{"formula": "interstitial H near the interface of pseudomorphic Si0.75Ge0.25 on Si(001)", "case": "1.3 Å into the Si from interface 1, bonded to 2 Si at charge +1, bonded to 1 Si at charge -1, Fermi level at the VBM of Si0.75Ge0.25, against H2 molecules", "xc": "DFT-HSE06", "remark": "one site in one model; not checked against measurements", "formation energy (charge +1) [eV]": 1.11, "formation energy (charge 0) [eV]": 1.78, "formation energy (charge -1) [eV]": 2.15}
{"formula": "SiBr3 adsorbed on the Si-terminated C54 TiSi2(111) surface", "xc": "RPBE//rev-vdW-DF2", "remark": "the same calculation in rev-vdW-DF2 missed its lab check", "formation energy (against HBr(g), SiH4(g) and H2(g)) [eV]": -2.14}
{"formula": "CHCN adsorbed on the Mo(110) surface", "xc": "optB88-vdW//rev-vdW-DF2", "remark": "the same calculation in rev-vdW-DF2 missed its lab check", "formation energy (against CH4(g), NH3(g) and H2(g)) [eV]": 1.62}
{"formula": "CHC(O)NC adsorbed on the Ru(10-15) surface", "xc": "RPBE//rev-vdW-DF2", "remark": "the same calculation in rev-vdW-DF2 missed its lab check", "formation energy (against CH4(g), NH3(g), H2O(g) and H2(g)) [eV]": 5.66}
{"formula": "SiHF adsorbate on the silicon-terminated (112) face of tetragonal-phase MoSi2", "xc": "optB88-vdW//rev-vdW-DF2", "remark": "the same calculation in rev-vdW-DF2 missed its lab check", "formation energy (against HF(g), SiH4(g) and H2(g)) [eV]": -1.68}
{"formula": "Rh(cyclo[CH2CHCHCHCHCH]) on the Rh(211) surface", "xc": "r²SCAN+rVV10//rev-vdW-DF2", "remark": "the same calculation in rev-vdW-DF2 missed its lab check; the slab's lower magnetic state isn't used", "formation energy (against Rh(s), CH4(g) and H2(g)) [eV]": 4.64}
{"formula": "surface-bound Al(C2H5)(CH3) on aluminum-terminated Al3Ti(110)", "xc": "optB88-vdW//rev-vdW-DF2", "remark": "the same calculation in rev-vdW-DF2 missed its lab check; some starts fell apart, so it may be short-lived", "formation energy (against Al(s), CH4(g) and H2(g)) [eV]": 1.04}
{"formula": "one N atom replacing one O atom in a-InGaZnO4 at a reduced density of 5.53 g/cm³", "case": "O site with bonds to Zn (1.84, 1.87 Å) and In (2.11 Å) before defect formation, ε_F at the CBM, μ = ½E(N2) and ½E(O2)", "xc": "DFT-r2SCAN", "remark": "a learned potential made the glass; not checked against measurements, and a related check on crystals missed; one site in one model; may include the glass's own relaxation", "formation energy (charge +1) [eV]": 4.94, "formation energy (charge -1) [eV]": 3.96}
{"formula": "surface-bound CH2C(CH2)NCH on silicon-terminated CoSi2(111)", "xc": "rev-vdW-DF2", "remark": "this method missed its lab check", "formation energy (against CH4(g), NH3(g) and H2(g)) [eV]": 4.67}
{"formula": "Cl_O defect in a-In-Zn-O (In/Zn = 2/1)", "case": "at an O site with original Zn–O bonds of 2.07 and 2.10 Å and In–O bonds of 2.17 and 2.32 Å, E_F at the CBM, referenced to ½Cl2 and ½O2", "xc": "HISS", "remark": "a learned potential made the glass; not checked against measurements; one site in one model", "formation energy (charge +1) [eV]": 0.64}
{"formula": "Si-terminated IrSi(011) slab (axes b < a < c) carrying adsorbed SiHCH3", "xc": "rev-vdW-DF2", "remark": "this method missed its lab check", "formation energy (against CH4(g), SiH4(g) and H2(g)) [eV]": -1.24}
{"formula": "interstitial H near the Si(110)/SiO2 interface", "case": "3.4 Å into the Si from interface 2, bonded to 2 Si at charge +1, bonded to 1 Si at charge -1, Fermi level at the VBM of Si, against H2 molecules", "xc": "DFT-HSE06", "remark": "one site in one model; its depth differs with its charge; not checked against measurements", "formation energy (charge +1) [eV]": 0.65, "formation energy (charge -1) [eV]": 2.44}
{"formula": "CH3C(O)CHC(CH2)O adsorbed on the Pt(111) surface", "xc": "rev-vdW-DF2", "remark": "this method missed its lab check", "formation energy (against CH4(g), H2O(g) and H2(g)) [eV]": 5.04}
{"formula": "CHCHCHCHCHCHCHCH adsorbed on the Cu(111) surface", "xc": "RPBE//rev-vdW-DF2", "remark": "the same calculation in rev-vdW-DF2 missed its lab check", "formation energy (against CH4(g) and H2(g)) [eV]": 12.92}
{"formula": "IrCp adsorbed on Ir(111) precovered with 5.8 O per nm²", "case": "lateral cell area: 1.03 nm²", "xc": "r²SCAN+rVV10//rev-vdW-DF2", "remark": "the same calculation in rev-vdW-DF2 missed its lab check on clean surfaces", "formation energy (against Ir(s), CH4(g) and H2(g)) [eV]": 5.65, "change in adsorption energy from the clean surface (positive if weaker) [eV]": 0.25}
{"formula": "CH3CH2CH2CH adsorbed at the Ru/Si-terminated (110) face of CsCl-type RuSi", "xc": "optB88-vdW//rev-vdW-DF2", "remark": "the same calculation in rev-vdW-DF2 missed its lab check", "formation energy (against CH4(g) and H2(g)) [eV]": 2.95}
{"formula": "CH3CH2CHC* on Co/Si-terminated CoSi(100)", "xc": "r²SCAN+rVV10//rev-vdW-DF2", "remark": "the same calculation in rev-vdW-DF2 missed its lab check; the slab's lower magnetic state isn't used", "formation energy (against CH4(g) and H2(g)) [eV]": 3.73}
{"formula": "an O vacancy near the interface of amorphous Al2O3 on amorphous InGa3Zn2O8", "case": "0.8 Å into the amorphous InGa3Zn2O8 from interface 2, at a site bonded to 1 Al + 2 Ga, Fermi level at the VBM of amorphous InGa3Zn2O8, against O2 molecules", "xc": "DFT-HSE06", "remark": "one site in one model; a lower structure may be missing; not checked against measurements", "formation energy (charge +2) [eV]": -2.66}
{"formula": "CH2CHCH2NC adsorbed on Ni-terminated δ-Ni2Si(100) (axes b < a < c)", "xc": "optB88-vdW//rev-vdW-DF2", "remark": "the same calculation in rev-vdW-DF2 missed its lab check", "formation energy (against CH4(g), NH3(g) and H2(g)) [eV]": 4.17}
{"formula": "CHNC(CH3)NC adsorbed on the Ni(111) surface", "xc": "r²SCAN+rVV10//rev-vdW-DF2", "remark": "the same calculation in rev-vdW-DF2 missed its lab check", "formation energy (against CH4(g), NH3(g) and H2(g)) [eV]": 5.99}
{"formula": "one added water molecule (whole or as two hydroxyls) in amorphous In-Zn oxide (In:Zn = 1:5)", "case": "at a site beside a void where it rests at charge 0 as two hydroxyls, with O bonded to Zn at 1.94 Å, Zn at 1.98 Å, Zn at 2.30 Å, and O bonded to Zn at 1.97 Å, Zn at 2.16 Å, Zn at 2.22 Å, Fermi level at the conduction band minimum, against water vapour", "xc": "DFT-HSE06", "remark": "a learned potential made the glass; not checked against measurements, and a related check on crystals missed; without dispersion; one site in one model", "formation energy (charge 0) [eV]": -0.65}